First-principles data

a free-standing (001) film of 6 cation layers cut from polar orthorhombic (Pca21) Hf0.5Zr0.5O2, polar axis c, Hf and Zr in alternate planes, with 1 × (3 O replaced by 2 N) on each face per 26 Å² cell, faces named by its polarization as cut
functional: r2SCAN+rVV10
remark: not checked against measurements; the film left that phase as it relaxed, and what it became depends on the search; rough, as the bare film leaves this phase
oxygen-to-nitrogen exchange reaction energy of the bare film with NH3, evolving H2O, per 3 O replaced by 2 N (negative when favoured): 5.695 eV

a free-standing (101) film of 8 cation layers cut from polar orthorhombic (Pca21) HfO2, polar axis c, with 5 H2O taken up on each face per 36 Å² cell
functional: LDA on r2SCAN+rVV10 geometries
remark: the same calculation in r2SCAN+rVV10 missed its lab check; includes the effect of the field from its faces' net charge; it may have no barrier to the lower form; only metastable
adsorption energy per H2O relative to the bare film (negative if favorable): -1.555 eV

a free-standing (011) film of 8 cation layers cut from polar orthorhombic (Pca21) ZrO2, polar axis c, with 3 × (O replaced by NH) on each face per 38 Å² cell
functional: PBEsol on r2SCAN+rVV10 geometries
remark: not checked against measurements; includes the effect of the field from its faces' net charge; it may have no barrier to the lower form; rough, as the bare film leaves this phase; only metastable
energy of reaction of the bare film with NH3 to release H2O, per O replaced by NH (exothermic if negative): 1.217 eV